First-principles data

zinc-blende aluminum arsenide, point defect La(Al), neutral charge state, defect density 1×10²⁰ cm⁻³ by PBEsol (partly with r2SCAN force constants) + T-matrix and Boltzmann transport (remark: the same calculation in r2SCAN missed its lab check; from a small supercell, whose images affect the defect strongly) => mean phonon relaxation rate due to defect scattering at 0.5 THz 1.0 ns⁻¹, mean phonon relaxation rate due to defect scattering at 1 THz 140 ns⁻¹, mean phonon relaxation rate due to defect scattering at 1.5 THz 30 ns⁻¹, mean phonon relaxation rate due to defect scattering at 2 THz 84 ns⁻¹, mean phonon relaxation rate due to defect scattering at 3 THz 75 ns⁻¹, mean phonon relaxation rate due to defect scattering at 4 THz 57 ns⁻¹
cubic BAs [F-43m], interstitial Al, charge +1, no free-carrier scattering, 1e20 defects/cm³ by r2SCAN + T-matrix and Boltzmann transport (remark: this method missed its lab check on dopants that give free carriers; rough, as its electronic state depends on the k-points) => mean phonon relaxation rate due to defect scattering at 1.5 THz 0.48 ns⁻¹, mean phonon relaxation rate due to defect scattering at 2 THz 1.7 ns⁻¹, mean phonon relaxation rate due to defect scattering at 3 THz 14 ns⁻¹, mean phonon relaxation rate due to defect scattering at 4 THz 97 ns⁻¹, mean phonon relaxation rate due to defect scattering at 6 THz 110 ns⁻¹, mean phonon relaxation rate due to defect scattering at 8 THz 87 ns⁻¹